Computed values

AlCu, thin (11-20)-oriented layer, approx. thickness: 8 Å, orientation: {110} (parent cubic basis), substitution: Ag for outermost Cu by PBE (remark: doubtful) => density of states within about 0.2 eV of the Fermi energy 0.462 states/eV per atom
trirutile CoTa$_2$O$_6$, neutral cobalt-on-tantalum antisite defect, 36-atom simulation cell, with respect to the elemental phases by r2SCAN => energy of formation 8.6 eV